First-principles data

r²SCAN+U+rVV10 gives monoclinic C<sub>2</sub>H<sub>12</sub>Fe<sub>2</sub>N<sub>2</sub>O<sub>10</sub>P<sub>2</sub> (space group P2<sub>1</sub>/c) a shear modulus G of 26.7 GPa, a modulus of elasticity of 69.7 GPa, a Poisson ratio (ν) of 0.30, a density of 2.62 g cm⁻³, a bulk modulus under hydrostatic loading of 57.2 GPa and a Ranganathan–Ostoja-Starzewski anisotropy index of 0.87. DFT (r2SCAN) gives hexagonal Y<sub>4</sub>InC<sub>2</sub>Bi (space group P-6m2) an interband ε<sub>2</sub> at 3 eV of 7.0 and an interband ε<sub>2</sub> at 5 eV of 8.4.